Simulation summary

freestanding (100)-oriented nonpolar Pbcn HfO2 thin film with a thickness of 6 cation layers, orientation referred to a 4.9 Å × 5.7 Å × 5.2 Å cell, in-plane strain ε_xx = ε_yy = -3%, uncovered faces; r²SCAN+rVV10 (remark: not checked against measurements; it may have no barrier to the lower form; only metastable); average metal–oxygen bond distance for O bonded to 2 cations on the side with the lower vacuum level: 1.97 Å; mean Bader (AIM) charge per O atom bonded to 2 cations at the face whose vacuum level lies lower: -1.21 e; average metal–oxygen bond distance for O bonded to 4 cations on the side with the lower vacuum level: 2.25 Å; mean Bader (AIM) charge per O atom bonded to 4 cations at the face whose vacuum level lies lower: -1.38 e